Calculated properties

- tetragonal SnO2 in P42/mnm, rutile-type, tension parallel to [110] (other stress components fully relaxed): r2SCAN (remark: past the first instability in r2SCAN) Sn-O bond length (most elongated bond of this type) under a tensile strain of 10% 2.306 Å, Sn-O bond length (most elongated bond of this type) under a tensile strain of 12.5% 2.384 Å, Sn-O bond length (most elongated bond of this type) under a tensile strain of 15% 2.467 Å, Sn-O bond length (most elongated bond of this type) under a tensile strain of 17.5% 2.556 Å, Sn-O bond length (most elongated bond of this type) under a tensile strain of 20% 2.644 Å